Compound, Space group, Case, Functional, Remark, Result
(10-10) Br6Cs2HgSn surface, "R-3, rhombohedral", 9.2-Å-thick slab, HISS, "doubtful: the cells may differ in a second way, such as a distortion that only some of them made, so their differences needn't come from the stated change", theoretical band gap 3.39 eV
Br4Cu2Zn, "I-42m, tetragonal", -, MACE-MPA-0 (machine-learned potential), -, formation energy -0.67 eV per atom
monoclinic nickel tungsten oxide, -, "Pd_Ni center, dopant: Pd, 25%", r²SCAN, not the ground state, net spin magnetization integrated over the cell 4 μB; largest local spin magnetic moment μ_spin 1.679 μB
(100) barium metaniobate surface, "Pbam, orthorhombic", 9.1-Å-thick slab, HSE, -, specific surface energy 0.69 J/m2
AlCu2Ti, "Fm-3m, cubic", "Ta_Ti center, on 1 of 8 sublattice sites", optPBE-vdW, -, mean density of states in a window of roughly ±0.4 eV centred on E_F 0.477 states/eV per atom
CuGa6Sr, "P4/mmm, tetragonal", -, vdW-DF3-opt2, -, mean density of states in a window of roughly ±0.4 eV centred on E_F 0.262 states/eV per atom
(100) B2Ti2W surface, "P4/mbm, tetragonal", 9.0-Å-thick slab, GGA-PBEsol, -, work function φ 3.92 eV
(001) AlGe2La surface, "Cmcm, orthorhombic", 7.1-Å-thick slab, r²SCAN, -, average nearest-neighbor distance 2.677 Å; slab thickness between the outermost nuclei 4.910 Å; closest atom–atom distance 2.480 Å